transition-state theory on HSE06-D3(BJ)//r2SCAN+rVV10 predicts that the reaction N-H* + Hf(NMe2)4 → N-Hf(NMe2)3* + HNMe2 (Hf(NMe2)4 = tetrakis(dimethylamido)hafnium) at a full inhibitor layer of 2,2,6,6-tetramethyl-3,5-heptanedione (enol) (bound by Hthd + NH2* → C11H19O2* + NH3; 1.7 per nm²) on amorphous Si3N4 with 4.3 NH2 and 4.3 NH per nm² (1.16 nm² cell, gas at 10 Pa) (remark: not checked against measurements; from a constrained structure, not a true saddle; its edge-sharing tetrahedra may be unusually reactive; one patch of a glass that a learned potential made; the slab has a lower form; with estimated vibrations) has a Arrhenius activation energy of the reaction from the adsorbed state (250 °C) of 6.17 eV, a log10 of the rate constant of the reaction from the adsorbed state in s⁻¹ (250 °C) of -50.9 and a log10 of the reaction probability per collision (250 °C) of -64.4.

transition-state theory on ωB97M-V//r2SCAN+rVV10 gives the reaction O-H* + HfCp2Me2 → O-Hf(C5H5)2Me* + CH4 (HfCp2Me2 = bis(cyclopentadienyl)dimethylhafnium) at a full inhibitor layer of acetic acid (bound by AcOH + OH* → C2H3O2* + H2O; 6.7 per nm²), less one molecule per cell, on amorphous HfO₂ with 6.7 OH per 100 Å² of surface (supercell area 1.19 nm², p_gas = 10 Pa) (remark: not checked against measurements; a surface atom is drawn up, over an unknown barrier; an unconfirmed saddle; one patch of a glass that a learned potential made; with estimated vibrations) a Arrhenius activation energy of the reaction from the adsorbed state (250 °C) of 1.40 eV, a log10 of the rate constant of the reaction from the adsorbed state in s⁻¹ (250 °C) of -1.9, a log10 of the reverse rate constant in s⁻¹ (250 °C) of -11.4 and a log10 of the reaction probability per collision (250 °C) of -12.6.

transition-state theory on optB88-vdW//r2SCAN+rVV10 predicts that the reaction C6H6N* + H2 → aniline + H* at a full inhibitor layer of aniline (bound by aniline → C6H6N* + ½ H2; 2.0 per nm²) on clean tungsten (110) surface (supercell area 1.48 nm², p_gas = 10 Pa) (remark: r2SCAN+rVV10 missed its lab check on layers' densities and losses; a barrierless path may exist; includes a rearrangement of the surface; the adsorbed molecule has a nearly broken bond; the saddle covers only part of the step) has a Arrhenius activation energy of the reaction from the adsorbed state (250 °C) of 0.17 eV and a log10 of the rate constant of the reaction from the adsorbed state in s⁻¹ (250 °C) of 11.3.

transition-state theory on r2SCAN+rVV10 predicts that the reaction [C6H6N]* + Ru(PhEt)(Et-chd) → [C6H6N]Ru(PhEt)* + Et-chd (Ru(PhEt)(Et-chd) = (1-ethyl-1,4-cyclohexadiene)(ethylbenzene)ruthenium) at a full inhibitor layer of aniline (bound by aniline → C6H6N* + ½ H2; 1.9 per nm²) on clean ruthenium (0001) surface (supercell area 1.57 nm², p_gas = 10 Pa) (remark: not checked against measurements; from a constrained structure, not a true saddle; the true top may be higher; with estimated vibrations) has a Arrhenius activation energy of the reaction from the adsorbed state (250 °C) of 1.47 eV, a log10 of the prefactor of the reaction from the adsorbed state in s⁻¹ (250 °C) of 15.0, a log10 of the rate constant of the reaction from the adsorbed state in s⁻¹ (250 °C) of 0.9 and a log10 of the reaction probability per collision (250 °C) of -8.2.

transition-state theory on r2SCAN+rVV10 gives the reaction O-H* + MoCl5 → O-MoCl4* + HCl at a full inhibitor layer of bis(dimethylamino)dimethylsilane (bound by SiMe2(NMe2)2 + H* → SiC4H12N* + C2H7N; 2.3 per nm²) on monoclinic ZrO₂(-111), hydroxylated (4.5 bridging OH per nm²) (supercell area 1.33 nm², p_gas = 10 Pa) (remark: not checked against measurements; a structure isn't fully relaxed; from a constrained structure, not a true saddle; the reference layer relaxed to a lower form; with estimated vibrations) a Arrhenius activation energy of the reaction from the adsorbed state (400 °C) of 3.26 eV, a log10 of the prefactor of the reaction from the adsorbed state in s⁻¹ (400 °C) of 12.4, a log10 of the rate constant of the reaction from the adsorbed state in s⁻¹ (400 °C) of -12.0 and a log10 of the reaction probability per collision (400 °C) of -26.4.

transition-state theory on optB88-vdW//r2SCAN+rVV10 predicts that the reaction [C4H4N]* + HfCl4 → Cl* + [C4H4N]HfCl3* at a full inhibitor layer of pyrrole (bound by pyrrole → C4H4N* + ½ H2; 4.0 per nm²) on clean copper (111) surface (supercell area 1.48 nm², p_gas = 10 Pa) (remark: not checked against measurements; an unconfirmed saddle; with estimated vibrations) has a Arrhenius activation energy of the reaction from the adsorbed state (250 °C) of 0.32 eV, a log10 of the rate constant of the reaction from the adsorbed state in s⁻¹ (250 °C) of 10.1, a log10 of the reverse rate constant in s⁻¹ (250 °C) of 2.2 and a log10 of the reaction probability per collision (250 °C) of 0.0.

transition-state theory on ωB97M-V//r2SCAN+rVV10 gives the reaction O-H* + Hf(NEtMe)4 → O-Hf(NEtMe)3* + HNEtMe (Hf(NEtMe)4 = tetrakis(ethylmethylamido)hafnium) at a full inhibitor layer of acetic acid (bound by AcOH + OH* → C2H3O2* + H2O; 3.4 per nm²), less one molecule per cell, on amorphous SiO2 with 4.1 OH per nm² (1.45 nm² cell, gas at 10 Pa) (remark: not checked against measurements; from a constrained structure, not a true saddle; one patch of a glass that a learned potential made; the slab has a lower form; with estimated vibrations) a Arrhenius activation energy of the reaction from the adsorbed state (250 °C) of 0.14 eV, a log10 of the rate constant of the reaction from the adsorbed state in s⁻¹ (250 °C) of 11.7, a log10 of the reverse rate constant in s⁻¹ (250 °C) of -3.7 and a log10 of the reaction probability per collision (250 °C) of -4.4.

transition-state theory on rev-vdW-DF2//r2SCAN+rVV10 gives the reaction [C6H6N]* + Mo(MeCp)(CO)2(NO) → [C6H6N]Mo(MeCp)(CO)(NO)* + CO (Mo(MeCp)(CO)2(NO) = dicarbonyl(methylcyclopentadienyl)(nitrosyl)molybdenum) at a full inhibitor layer of aniline (bound by aniline + OH* → C6H6N* + H2O; 4.5 per nm²), less one molecule per cell, on amorphous Al₂O₃ with 7.2 OH per 100 Å² of surface (supercell area 1.11 nm², p_gas = 10 Pa) (remark: not checked against measurements; an unconfirmed saddle; one patch of a glass that a learned potential made; the slab has a lower form; with estimated vibrations) a Arrhenius activation energy of the reaction from the adsorbed state (250 °C) of 2.30 eV, a log10 of the rate constant of the reaction from the adsorbed state in s⁻¹ (250 °C) of -10.9, a log10 of the reverse rate constant in s⁻¹ (250 °C) of 1.7 and a log10 of the reaction probability per collision (250 °C) of -24.7.